1. Ni3ReO6 (R3, rhombohedral): r²SCAN+rVV10 maximum magnetic moment on an individual atom 1.54 μ_B, magnetization 0.12 T, magnitude of the spin polarisation P at the Fermi energy 100 %, energy change from FM to the most stable non-FM ordering -18.4 meV per magnetic atom
2. Fe2OCl4 (C2/m, monoclinic): HSE06 maximum magnetic moment on an individual atom 3.60 μ_B, magnetization 0.00 T
3. WIBr2 (Cmcm): r²SCAN+U maximum magnetic moment on an individual atom 2.04 μ_B, magnetization 0.00 T, energy change from FM to the most stable non-FM ordering -164.8 meV per magnetic atom
4. BiUTaO6 (Pc, monoclinic): r2SCAN (remark: the magnetic order is undecided) maximum magnetic moment on an individual atom 1.70 μ_B, magnetization 0.19 T, energy change from FM to the most stable non-FM ordering 0.0 meV per magnetic atom
5. Zn3CrS4 (I222, orthorhombic): r²SCAN+rVV10 maximum magnetic moment on an individual atom 3.27 μ_B, magnetization 0.30 T, energy change from FM to the most stable non-FM ordering 0.0 meV per magnetic atom
6. Co3(SeO4)(OH)5 (Cm, monoclinic): r²SCAN+U (remark: the magnetic order is undecided) maximum magnetic moment on an individual atom 2.63 μ_B, magnetization 0.41 T, energy change from FM to the most stable non-FM ordering 0.0 meV per magnetic atom
7. K2AuBr4 (P4/mmm): r2SCAN maximum magnetic moment on an individual atom 0.33 μ_B, magnetization 0.00 T, energy change from FM to the most stable non-FM ordering -63 meV per magnetic atom
8. LaMn3Cr4O12 (P1, triclinic): r²SCAN+U (remark: the magnetic order is undecided) maximum magnetic moment on an individual atom 3.36 μ_B, magnetization 0.00 T
9. MnFeF5 (P321): r²SCAN+U maximum magnetic moment on an individual atom 4.06 μ_B, magnetization 0.00 T, energy change from FM to the most stable non-FM ordering -95 meV per magnetic atom
10. Pr4Mn3GeO12 (P-1, triclinic): r²SCAN+U (remark: 4f moments left out) maximum magnetic moment on an individual atom 4.02 μ_B, magnetization 0.62 T, energy change from FM to the most stable non-FM ordering 22 meV per magnetic atom
11. MnBO3 (Pnma, orthorhombic): PBEsol maximum magnetic moment on an individual atom 3.05 μ_B, magnetization 0.00 T, magnitude of the spin polarisation P at the Fermi energy 0.0 %, energy change from FM to the most stable non-FM ordering -12 meV per magnetic atom
12. NpOsPd (P3m1, trigonal): PBE maximum magnetic moment on an individual atom 3.72 μ_B, magnetization 0.80 T, magnitude of the spin polarisation P at the Fermi energy 74 %, energy change from FM to the most stable non-FM ordering 49 meV per magnetic atom
13. Li2AlVO4 (Imma, orthorhombic): r²SCAN+U maximum magnetic moment on an individual atom 1.52 μ_B, magnetization 0.00 T, energy change from FM to the most stable non-FM ordering -3 meV per magnetic atom
14. Na5Cu2Ni3O10 (C2/m, monoclinic): r²SCAN+U (remark: the magnetic order is undecided) maximum magnetic moment on an individual atom 0.98 μ_B, magnetization 0.06 T, energy change from FM to the most stable non-FM ordering -3.7 meV per magnetic atom
15. VClF2 (P42/mnm): r²SCAN+U maximum magnetic moment on an individual atom 1.53 μ_B, magnetization 0.39 T, energy change from FM to the most stable non-FM ordering 3.7 meV per magnetic atom
16. AcScSb (I4/mmm, tetragonal): r²SCAN+rVV10 maximum magnetic moment on an individual atom 0.56 μ_B, magnetization 0.07 T, magnitude of the spin polarisation P at the Fermi energy 23 %, energy change from FM to the most stable non-FM ordering -8 meV per magnetic atom